According to HSE06, an O substitutional on P (O_P) in GaP (charge 0, spin 1/2, about C3v symmetry, nucleus: P with 4 Ga at 2.35 to 2.36 Å, 2.36 Å from the atom with the most spin, mean of 3 alike) (remark: the isotropic part lacks core polarization) has an isotropic ³¹P hyperfine coupling constant of 79.7 MHz and an anisotropic part of the ³¹P hyperfine tensor, (A∥ − a_iso)/2 of 13.2 MHz.